{"compound": "SiHCl2 on the Si-precovered (16.9 atoms nm⁻²), Si-terminated tetragonal MoSi2(112) surface", "system": "simulation cell of 1.24 nm² in the surface plane", "method": "rev-vdW-DF2", "remark": "the surface itself rearranges; the layer rearranges into a lower form than its reference; the layer has a lower arrangement that the search missed", "q_ads (Bader) [e]": -0.21, "ΔWF on adsorption [eV]": 0.08, "highest harmonic vibrational frequency of the adsorbate [1/cm]": 2149}